BSE on r²SCAN run on orthorhombic BeSiN2 (Pna21) finished: Be K-edge linear dichroism = 3.5 Mb, redshift of the first beryllium K-edge peak from the conduction band onset by the Bethe-Salpeter equation = 0.6 eV
BSE on r²SCAN run on BeLi4N2 (Immm) finished: Be K-edge linear dichroism = 11.000 Mb, redshift of the first beryllium K-edge peak from the conduction band onset by the Bethe-Salpeter equation = 0.3 eV
BSE on r²SCAN run on BeNF7 (Cmc21) finished: Be K-edge linear dichroism = 14.300 Mb, redshift of the first beryllium K-edge peak from the conduction band onset by the Bethe-Salpeter equation = -3.8 eV
BSE on r²SCAN run on Li2BeH4 (Fd-3m) finished: Be K-edge linear dichroism = 0.000 Mb, redshift of the first beryllium K-edge peak from the conduction band onset by the Bethe-Salpeter equation = 1.4 eV